DFT results

Task: estimate the DFT-HSE06 result for RhIrZrMg in F4̄3m (remark: without LO-TO splitting).
Answer: maximum zone-center phonon frequency (no LO-TO splitting) 306 1/cm

Task: estimate the SevenNet-0 (machine-learned potential) result for AlB2N3 in I-4m2 (+2.25% biaxial strain in the (110) plane, other dimensions held).
Answer: ΔE vs. the undeformed cell 14.19 meV atom⁻¹ and average in-plane normal stress (+ tensile, − compressive) 13.27 GPa

Task: estimate the PET-OMat-S (machine-learned potential) result for EuAgMgCa in F4̄3m (remark: not the ground state).
Answer: G_VRH 13.67 GPa, Young's modulus (Voigt–Reuss–Hill average) 35.36 GPa, C11 38.82 GPa, C12 23.34 GPa, C44 20.01 GPa and Hill-averaged Poisson ratio 0.293

Task: estimate the DFT-PBEsol result for Pd₂Hf in Immm (keeping the TaPd₂ lattice).
Answer: frequency of the lowest Γ-point optical mode (negative values denote imaginary frequencies) 122.7 1/cm, total EPC strength λ 0.324 and electron MFP at room temperature 10.10 nm